SOCl2 bound to hydroxylated monoclinic ZrO2(-111), areal density of bridging OH 4.5/nm² (coverage 0.75 per nm², intact) was studied in RPBE-D3//r2SCAN+rVV10 (remark: not checked against measurements; at best metastable, as a reacted form is lower in r2SCAN+rVV10), where its E_slab+ads − E_slab − E_ads,free equals -0.58 eV.